Computed values

TiVSe₂Te₂, 2D form, isotropic in-plane strain of +2%
functional: PET-OMat-S (machine-learned potential)
E_strained − E_unstrained: 5.845 meV per atom
average in-plane stress (tensile positive): 1.258 N/m

Ti2NbRu3 (P4/mmm)
functional: BLYP
remark: doubtful: it includes the strain energy of another functional's geometry
formation enthalpy: -0.54 eV per atom

Al3Ga3WO12 (R3)
functional: PET-MAD-S 1.6+D3(BJ) (machine-learned potential)
lowest zone-center optical phonon frequency (negative if imaginary): 155.2 cm⁻¹

In₂GaAlS₆ (R3, #146)
functional: SevenNet-l3i5 (machine-learned potential)
lowest zone-center optical phonon frequency (negative if imaginary): 45.40 cm⁻¹